Calculated properties

Task: estimate the MACE-MPA-0 (machine-learned potential) result for monoclinic Sn3HfO8 (space group P2, monoclinic).
Answer: ΔE_mix vs. Pbcn SnO2 and Pbcn HfO2 19.41 meV/atom